Calculated properties

## InGaZnO$_{4}$ with an amorphous structure, O atom (neighbours Ga at 1.85 Å (which has 4 O), In at 2.19 Å (6 O), In at 2.23 Å (6 O), In at 2.63 Å (6 O); 3.93 Å from the defect) at an O vacancy (charge +2; the missing O was bonded to 2 Ga and 1 Zn; nearest metals Ga at 2.3 Å, Zn at 2.4 Å, Ga at 2.4 Å, Ga at 3.1 Å and In at 3.5 Å)
LAK ΔSCF on r2SCAN geometries results
remark: not checked against measurements; a learned potential made the glass; without the cell's charged background, about 0.2 eV higher per unit of positive charge
core-level O 1s binding-energy shift (relative to its element's mean in the defect-free film): -0.07 eV